Simulation summary

At the HSE03 level, LuAu4In in Cmmm shows a calculated energy gap of 0.00 eV.
At the LDA (VWN) level, Ti3In3Al2 in P-62m shows a calculated energy gap of 0.00 eV.